[rev-vdW-DF2] NH2 on CN-precovered Ir(111) (6.8 CN/nm²), periodic surface cell of 1.03 square nanometres (remark: the search may have missed a lower arrangement of the layer): nearest-neighbour N_ads–Ir_surf distance = 2.05 angstrom, maximum N-H bond length within the adsorbate = 1.04 angstrom